Computed values

r2SCAN+rVV10 run on Zr5GaBi2 intermetallic [P4/mmm] finished: volume = 22.0 A^3/atom
r²SCAN run on zinc indium oxide (Zn2InO4) [P2/m] finished: volume = 12.7 A^3/atom
r²SCAN run on manganese gold silicide (Mn2Au3Si) [P2_1/m] finished: volume = 17.5 A^3/atom
r2SCAN+rVV10 run on Fe2Al [P-3m1] finished: volume = 12.2 A^3/atom
r²SCAN run on iron tin germanide (FeSn2Ge) [P-3m1] finished: volume = 25.8 A^3/atom
r²SCAN run on nickel silicide (NiSi3) [P-3m1] finished: volume = 14.9 A^3/atom
r2SCAN+rVV10 run on copper ruthenium telluride (Cu2RuTe3) [Pm] finished: volume = 20.9 A^3/atom
r²SCAN run on zinc gallium germanide (Zn2Ga3Ge5) [C2] finished: volume = 20.7 A^3/atom
r2SCAN+rVV10 run on tungsten sulfide (W2S5) [R3m] finished: volume = 20.3 A^3/atom
r²SCAN run on gadolinium gallium oxide (GdGaO2) [R-3m] finished: volume = 16.0 A^3/atom
r2SCAN+rVV10 run on rubidium neodymium tantalum oxide (RbNdTa2O6) [Pmma] finished: volume = 13.0 A^3/atom
r²SCAN run on IrAsS3 [Pnma] finished: volume = 22.4 A^3/atom